Computed values

Ni3Sb (space group I4/mmm), (100) surface, 7.3 Å film / DFT (PBEsol) / surface energy σ: 1.98 J m-2
Au6 Cr1 Pd2 (010) (space group C2/m), 6.0 Å film / DFT (r2SCAN) (remark: not the ground state) / surface energy σ: 1.31 J m-2
Au1 Ca1 In1 (100) (space group Pnma), 14.6 Å film / DFT (r2SCAN) / surface energy σ: 0.91 J m-2
Cu1 Hf1 Zn1 (10-10) (space group P-62m), 17.5 Å film / PET-OMAD-S (machine-learned potential) / surface energy σ: 2.19 J m-2
In2 Ni2 Sr1 (110) (space group C2/m), 11.4 Å film / DFT (PBEsol) / surface energy σ: 1.06 J m-2
Au1 Mg4 Pt1 Rh2 (10-10) (space group R-3m), 6.4 Å film / DFT (PBEsol) / surface energy σ: 1.75 J m-2
NaNiO2 (space group Pmmn), (100) surface, 5.6 Å film / PET-OMat-S (machine-learned potential) / surface energy σ: 1.56 J m-2
Ba1 In1 (001) (space group Cmcm), 11.0 Å film / DFT (r2SCAN) / surface energy σ: 0.50 J m-2
Mg5HfAu6 (space group C2/m), (100) surface, 13.9 Å film / DFT (r2SCAN) / surface energy σ: 0.87 J m-2
Ga1 Hf2 Ni4 Zn1 (10-10) (space group P-3m1), 10.5 Å film / PET-OMat-S (machine-learned potential) / surface energy σ: 2.27 J m-2
Al1 Nb1 Ni1 Ru1 (110) (space group F-43m), 8.6 Å film / SG4 / surface energy σ: 2.20 J m-2
Mo2 Ta5 (100) (space group I4/mmm), 4.8 Å film / r²SCAN+SOC (remark: doubtful: it includes the strain energy of another functional's geometry) / surface energy σ: 3.09 J m-2
NiV2O6 (space group Amm2), (010) surface, 8.0 Å film / SevenNet-0 (machine-learned potential) / surface energy σ: 0.56 J m-2
Li1 O6 Si2 Ti1 (001) (space group C2/c), 9.9 Å film / MACE-MPA-0+D3(BJ) (machine-learned potential) / surface energy σ: 1.64 J m-2
As1 Ga3 In1 Sb3 (11-20) (space group R3m), 4.3 Å film / DFT (PBEsol) / surface energy σ: 0.40 J m-2
C1 Ge3 Si2 (11-20) (space group P3m1), 5.5 Å film / hybrid DFT (HSE06) (remark: doubtful: it includes the strain energy of another functional's geometry) / surface energy σ: 0.55 J m-2